Al incorporated on the Hf sublattice paired with Mg incorporated on the Hf sublattice in ordered Hf<sub>0.5</sub>Zr<sub>0.5</sub>O<sub>2</sub> [No. 7] (an ordered alloy) was studied in r2SCAN, where its metastable E(2-/3-) - E<sub>VBM</sub> equals 0.84 eV.
Within r2SCAN, C incorporated on the O sublattice in monoclinic zirconia [No. 14] is found to have a metastable E(3+/2+) - E<sub>VBM</sub> of 2.27 eV, a metastable E(2+/+) - E<sub>VBM</sub> of 2.08 eV, a metastable E(+/0) - E<sub>VBM</sub> of 2.45 eV, a metastable E(0/-) - E<sub>VBM</sub> of 2.12 eV and a metastable E(-/2-) - E<sub>VBM</sub> of 2.10 eV.